At the HSE03+SOC level, Ti<sub>2</sub>NiPt in Pmm2 (P = 2 GPa) shows a density of states within about 0.2 eV of the Fermi level of 0.739 states/eV per atom and a mean Fermi velocity of 3.208 10⁵ m/s.
According to PBEsol, FePtNi<sub>4</sub> in C2/m (+1.8% [001]/[010] shear strain) has a density of states within about 0.2 eV of the Fermi level of 0.843 states/eV per atom, a spin polarisation near the Fermi level of -56.04 %, a largest spin moment on one atom of 2.818 μB, an energy relative to the unstrained cell of 1.676 meV/atom and a shear stress of 2.615 GPa.
At the r2SCAN level, MoRh<sub>6</sub>Ga in P4/mmm shows a density of states within about 0.2 eV of the Fermi level of 0.609 states/eV per atom.
According to LDA, BaMgNi<sub>5</sub>P<sub>2</sub> in P4/mmm (+1% strain along [110], no Poisson relaxation) has a density of states within about 0.2 eV of the Fermi level of 0.676 states/eV per atom.
At the WC level, Ag<sub>2</sub>CuIn in P3m1 (remark: doubtful) shows a density of states within about 0.2 eV of the Fermi level of 0.269 states/eV per atom.
According to PBEsol, ScZr<sub>2</sub>Au<sub>3</sub>Al<sub>3</sub> in Amm2 (under biaxial strain of +1% in the (001) plane) has a density of states within about 0.2 eV of the Fermi level of 0.431 states/eV per atom, an energy relative to the unstrained cell of 2.384 meV/atom and a mean in-plane stress, positive in tension of 2.035 GPa.
According to PBEsol, Ru<sub>9</sub>Al in P-6m2 (under biaxial strain of -0.5% in the (11-20) plane) has a density of states within about 0.2 eV of the Fermi level of 0.768 states/eV per atom, an energy relative to the unstrained cell of 1.415 meV/atom and a mean in-plane stress, positive in tension of -3.281 GPa.
According to WC, hcp La in P63/mmc has a density of states within about 0.2 eV of the Fermi level of 1.842 states/eV per atom and a mean Fermi velocity of 3.562 10⁵ m/s.
According to vdW-DF-C09, NiSi<sub>2</sub>P<sub>3</sub> in Imm2 (uniaxial strain ∥ [001]: -3%) has a density of states within about 0.2 eV of the Fermi level of 0.263 states/eV per atom.
At the MS-PBEl level, Mn8Ge in I4/mmm (-1.6% biaxial strain in the (001) plane) shows a density of states within about 0.2 eV of the Fermi level of 1.061 states/eV per atom.
At the r2SCAN level, RhPt<sub>3</sub>Cu<sub>2</sub>Al<sub>3</sub> in Pmm2 shows a density of states within about 0.2 eV of the Fermi level of 0.410 states/eV per atom.
At the HISS level, Co<sub>7</sub>Ni<sub>2</sub> in P-31m shows a density of states within about 0.2 eV of the Fermi level of 0.392 states/eV per atom, a spin polarisation near the Fermi level of -45.05 % and a largest spin moment on one atom of 2.306 μB.
According to BEEF-vdW, Ba3BiAs4 in Immm (+1.5% uniaxial strain along [001]) (remark: doubtful) has a density of states within about 0.2 eV of the Fermi level of 0.348 states/eV per atom.
According to r²SCAN+rVV10+SOC, La<sub>2</sub>Au<sub>6</sub>Tl in P-3m1 has a density of states within about 0.2 eV of the Fermi level of 0.431 states/eV per atom.
According to AM05, MnAg<sub>2</sub>Sn in Fm-3m has a density of states within about 0.2 eV of the Fermi level of 0.328 states/eV per atom, a mean Fermi velocity of 7.169 10⁵ m/s, a spin polarisation near the Fermi level of -35.49 % and a largest spin moment on one atom of 4.144 μB.
According to PBEsol, TlPtBiO<sub>6</sub> in P312 (under biaxial strain of +1.6% in the (10-10) plane) has a density of states within about 0.2 eV of the Fermi level of 0.207 states/eV per atom, an energy relative to the unstrained cell of 3.284 meV/atom and a mean in-plane stress, positive in tension of 2.695 GPa.